PBE0-D3(BJ) on r²SCAN+rVV10 geometries run on SiO2 glass, reaction Si-O + H2 → Si-H + H-O of one molecule with one Si-O bond, representative scissile bond of 1.62 Å, attacked Si center 4-fold coordinated by O, departing O 2-fold by Si with a bond angle of 139° (remark: barely checked against measurements; a learned potential made the glass; probably about 0.2 eV too low, to judge by coupled cluster on molecules; the highest of 2 saddles) finished: transition-state energy (relative to the free gas and the empty glass) = 2.69 eV, activation barrier (from the molecule's lowest state beside the bond) = 2.75 eV
rev-vdW-DF2//r²SCAN+rVV10 run on clean W(110) surface, reaction Mo(MeCp)(CO)2(NO) → O* + C8H7MoNO2* (Mo(MeCp)(CO)2(NO) = dicarbonyl(methylcyclopentadienyl)(nitrosyl)molybdenum) at a full inhibitor layer of acetylacetone (enol) (bound by Hacac → C5H7O2* + ½ H2; 2.7 per nm²), supercell area of 1.48 nm² (remark: not checked against measurements; the top may be a constrained point on the way into the layer) finished: transition-state energy (relative to the separated reactants) = 0.48 eV
rev-vdW-DF2//r²SCAN+rVV10 run on amorphous HfO2 surface with an OH density of 6.7 nm⁻², reaction MoCl5 → MoCl4* + Cl* at a full inhibitor layer of ethanol (bound by EtOH + OH* → C2H5O* + H2O; 5.9 per nm²), supercell area of 1.19 nm² (remark: not checked against measurements; from a constrained structure, not a true saddle; one patch of a glass that a learned potential made) finished: transition-state energy (relative to the separated reactants) = 0.96 eV, activation barrier (from the adsorbed state) = 1.58 eV, shift of the transition-state energy by the inhibitor (inhibited less uninhibited surface, each at its best site) = 3.12 eV
optB88-vdW//r²SCAN+rVV10 run on clean Ru(0001) surface, reaction Hf(MeCp)2Me(OMe) → C14H19HfO* + H* (by C-H scission; Hf(MeCp)2Me(OMe) = methoxo(methyl)bis(methylcyclopentadienyl)hafnium) at a full inhibitor layer of pyridine (bound by pyridine → pyridine*; 2.5 per nm²), supercell area of 1.57 nm² (remark: not checked against measurements; the inhibitors move aside, over an unknown barrier) finished: transition-state energy (relative to the separated reactants) = 0.51 eV, activation barrier (from the adsorbed state) = 1.55 eV, shift of the transition-state energy by the inhibitor (inhibited less uninhibited surface, each at its best site) = 2.09 eV, reaction energy (from the separated reactants to the adsorbed products) = -0.43 eV
HSE06-D3(BJ)//r²SCAN+rVV10 run on amorphous Si3N4 with 4.3 NH2 and 4.3 NH per 100 Å² of surface, reaction [C6H4N3]* + MoO2Cl2 → Cl* + [C6H4N3]MoO2Cl at a full inhibitor layer of benzotriazole (bound by benzotriazole + NH2* → C6H4N3* + NH3; 3.4 per nm²), less one molecule per cell,, supercell area of 1.16 nm² (remark: not checked against measurements; from a constrained structure, not a true saddle; its edge-sharing tetrahedra may be unusually reactive; one patch of a glass that a learned potential made; the slab has a lower form) finished: transition-state energy (relative to the separated reactants) = -0.24 eV, activation barrier (from the adsorbed state) = 1.16 eV
r²SCAN+rVV10 run on amorphous Al2O3 surface with an OH density of 7.2 nm⁻², reaction O-H* + MoO2Cl2 → O-MoO2Cl* + HCl at a full inhibitor layer of bis(dimethylamino)dimethylsilane (bound by SiMe2(NMe2)2 + H* → SiC4H12N* + C2H7N; 1.8 per nm²), supercell area of 1.11 nm² (remark: not checked against measurements; one patch of a glass that a learned potential made; the slab has a lower form) finished: transition-state energy (relative to the separated reactants) = -0.33 eV, activation barrier (from the adsorbed state) = 1.17 eV, reaction energy (from the separated reactants to the adsorbed products) = -0.84 eV, reaction energy (from the separated reactants to the separated products) = -0.74 eV